Formula, Symmetry, Case, Theory, Remark, Result
CuPS3, P-1, -, PET-MAD-S 1.6 (machine-learned potential), -, average volume per atom 22.4 Å³ per atom
Ir4CoAl5, P4/mmm, +1.2% biaxial strain in the (001) plane, PBEsol, -, magnetic moment 0.04 μB/atom
Hf3Ni, I4/mmm, -, LDA, doubtful: it includes the strain energy of another functional's geometry, E_f 0.01 eV/atom
Mn4RhPdNi2, Cmmm, at 10 GPa, r2SCAN, -, magnetic moment 1.93 μB/atom